Computed values

According to PW91, a neutral Li vacancy (site 2 of 2) in Li2TaNbO6 in R3 (40-atom supercell, elemental reference states) (remark: doubtful: it includes the strain energy of another functional's geometry) has a formation energy of 5.16 eV.

At the SevenNet-l3i5 (machine-learned potential) level, a neutral Si vacancy (next to 3 Mo, 5 Si and 2 W) in W2MoSi6 in C2/m (27-atom supercell, elemental reference states) shows a formation energy of 1.22 eV.

According to r2SCAN+rVV10, a neutral Se vacancy (next to 3 W) in WVS2Se2 in P3m1 (24-atom cell, from the pure elements) (remark: doubtful: it includes the strain energy of another functional's geometry) has a formation energy of 2.83 eV.

At the PBE+D3(BJ) level, a neutral Sb vacancy (site 2 of 3) in BiSb3SeTe5 in Cm (30-atom cell, from the pure elements) shows a formation energy of 2.03 eV.

According to PET-MAD-S 1.6 (machine-learned potential), a neutral Si vacancy (site 2 of 4) in CSi7 in P-4m2 (C-rich case, periodic cell with 32 atoms) has a formation energy of 3.16 eV.

At the r2SCAN level, a neutral Mo self-interstitial in W2MoReS8 in Pmm2 (24-atom supercell, elemental reference states) (remark: doubtful: it includes the strain energy of another functional's geometry) shows a formation energy of 2.16 eV.

According to PET-OMat-S+D3(BJ) (machine-learned potential), a neutral Zn vacancy in MgCdZnO3 in P3m1 (24-atom supercell, elemental reference states) has a formation energy of 5.59 eV.

At the PBEsol level, a neutral Al vacancy in Ga3AlN2P2 in Cm (32-atom supercell, elemental reference states) shows a formation energy of 3.78 eV.

According to PBE, a neutral Ru vacancy in RuRhAl2 in P4/mmm (32-atom supercell, elemental reference states) (remark: doubtful: it includes the strain energy of another functional's geometry) has a formation energy of 1.68 eV.

According to PET-OMat-S (machine-learned potential), a neutral Al vacancy (site 3 of 3) in GaAl5N6 in R3 (48-atom supercell, elemental reference states) has a formation energy of 9.41 eV.

At the PET-OMat-S (machine-learned potential) level, a neutral Ga antisite on the As site in GaAs (Ga-rich case, periodic cell with 32 atoms) shows a formation energy of 1.20 eV.

At the MACE-MPA-0 (machine-learned potential) level, a neutral Th vacancy in ThCl4 in I41/amd (Cl-rich case, periodic cell with 30 atoms) (remark: doubtful: the cell, or its vacuum, may be too small for this result) shows a formation energy of 0.45 eV.